First-principles data

O1 Pb2 S1 Sr6 [Fm-3m] was studied in DFT-r2SCAN, where its E_form equals -1.5 eV per atom.